DFT results

a free-standing (-111) film of 6 cation layers cut from monoclinic (P21/c) ZrO2, bare, doped with 2 Gd for Zr and 1 O vacancy per 44 Å² cell, dopants in the outermost cation layer / r2SCAN on r2SCAN+rVV10 geometries (remark: the same calculation in r2SCAN+rVV10 missed its lab check) / segregation energy (mid-film reference, negative values favorable): -1.028 eV per Gd
a free-standing (001) film of 6 cation layers cut from monoclinic (P21/c) HfO2, 2×1 cell, bare, doped with 2 Gd for Hf and 1 O vacancy per 53 Å² cell, dopants in the outermost cation layer / r2SCAN+rVV10 (remark: this method missed its lab check; includes a lasting rearrangement of the host; the doped film is only metastable with the dopants in the middle) / segregation energy (mid-film reference, negative values favorable): -1.208 eV per Gd
substrate-free Hf₀.₅Zr₀.₅O₂ film with a thickness of 6 cation layers, cut parallel to the (100) plane of the polar Pca21 crystal, polar axis c, Hf and Zr in alternate planes, 1×2 cell, bare, doped with 2 Gd for Hf and 1 O vacancy per 51 Å² cell, dopants in the second cation layer at the face with the lower vacuum level before doping / LDA on r2SCAN+rVV10 geometries (remark: the same calculation in r2SCAN+rVV10 missed its lab check; the doped film is only metastable; the doped film is only metastable with the dopants in the middle) / segregation energy (mid-film reference, negative values favorable): -0.105 eV per Gd